Cu3Al4 (R3m), (11-20) surface, 6.8 Å film by DFT (PBEsol) (remark: doubtful) → density of states within about 0.2 eV of the Fermi level 0.453 states/eV per atom